First-principles data

* diamond cubic Si (Fd$\bar{3}$m), $\mathrm{Te_{Si}}$, on 1 of 54 sublattice sites: SOGGA (remark: doubtful: the moment doesn't fit the electron count, so bands are partly filled on this k-mesh) calculated gap between filled and empty levels 0.000 eV
* SnGe2Si2 (P-1), Pb substituting for Sn, 1 in 6: DFT-PBEsol calculated gap between filled and empty levels 0.059 eV
* In$_{5}$Ga$_{2}$P$_{3}$As$_{4}$ (Cm), $\mathrm{V_{In}}$[0] (site 2 of 5), 42 atoms/cell: r²SCANh calculated gap between filled and empty levels 0.000 eV, net spin moment of the cell 1 μB, largest spin moment on one atom 0.105 μB
* Ga$_{5}$Al$_{2}$As$_{2}$Sb$_{5}$ (P1), $\mathrm{As_{Sb}}$[0] (site 2 of 5), 28 atoms/cell: vdW-DF-C09 calculated gap between filled and empty levels 0.035 eV
* TlSe-type InTe: r²SCAN+rVV10+SOC calculated gap between filled and empty levels 0.000 eV
* stannite Cu2HgSiTe4 (I-42m), Nb substituting for Hg, 1 in 5: DFT-PBEsol calculated gap between filled and empty levels 0.000 eV
* TiMnCoSn (F$\bar{4}$3m), $\mathrm{Mo_{Mn}}$, on 1 of 8 sublattice sites: DFT-r2SCAN calculated gap between filled and empty levels 0.000 eV
* Cu$_{6}$MnWSe$_{8}$ (P$\bar{4}$m2), $\mathrm{Bi_{Se}}$ (next to 3 Cu and 1 Mn), on 1 of 16 sublattice sites: BEEF-vdW calculated gap between filled and empty levels 0.000 eV
* CuBS2 (I-42d), Ge substituting for Cu, 1 in 8: r²SCAN+rVV10 calculated gap between filled and empty levels 0.000 eV
* NaTl$_{2}$MnCl$_{6}$ (I4/m), $\mathrm{V_{Cl}}$[0] (next to 1 Mn), 30 atoms/cell: r²SCAN50 calculated gap between filled and empty levels 3.815 eV, net spin moment of the cell 13 μB, largest spin moment on one atom 4.591 μB
* Tl$_{2}$SiSe$_{3}$ (P$\bar{1}$), $\mathrm{Se_{Tl}}$[0] (8-fold site), 36 atoms/cell: optB86b-vdW calculated gap between filled and empty levels 0.000 eV
* CsNa$_{2}$SbSe$_{4}$ (I$\bar{4}$2m), $\mathrm{P_{Se}}$, on 1 of 16 sublattice sites: PBEsol+D3(BJ) calculated gap between filled and empty levels 0.269 eV
* Ga3Al2BAs6 (P1), Ge substituting for Al (site 1 of 2), 1 in 4: DFT (LDA) calculated gap between filled and empty levels 0.000 eV
* Ga$_{7}$P$_{4}$Sb$_{3}$ (Cm), $\mathrm{V_{Sb}}$[0] (site 2 of 3), 42 atoms/cell: DFT-PBEsol calculated gap between filled and empty levels 0.000 eV
* laitakarite (Bi4Se3) (R-3m), Au substituting for Bi (3-fold site), 1 in 16: HSE06+D3(BJ) calculated gap between filled and empty levels 0.000 eV
* CsTe (Pbam), Ba substituting for Cs, 6.25% Ba: B1WC (remark: doubtful: the k-mesh, or the interpolation on it, may be too coarse) calculated gap between filled and empty levels 0.451 eV